Cu2N2Sr in P2/m, no. 10 / PBE (remark: without LO-TO splitting) / maximum zone-center phonon frequency (no LO-TO splitting): 672 cm⁻¹
GeSiW in I4mm, no. 107 / PBEsol (remark: without LO-TO splitting) / maximum zone-center phonon frequency (no LO-TO splitting): 372 cm⁻¹